Calculated properties

WHfS2Te2 (P-6m2) by rev-vdW-DF2 → density of electronic states g(E) within roughly 0.4 eV on either side of the Fermi level 0.412 states/eV per atom
ordered NdAl0.5Ga0.5O3 (R-3) by MACE-MPA-0 (machine-learned potential) → transverse wave speed cT in a polycrystalline solid 3.599 km/s, Debye temperature ΘD from the average sound velocity 531.7 K
fluorite-type CoSi2 (Fm-3m), Zn substituting for Co, 1 in 8 by WC → density of electronic states g(E) within roughly 0.4 eV on either side of the Fermi level 0.253 states/eV per atom
MgO (Fm-3m), (001) surface, 8.5 Å film by HSE06@PBE → computed minimum direct band gap 5.077 eV; vs measured: bulk MgO (magnesia, Fm-3m): band gap 7.8 eV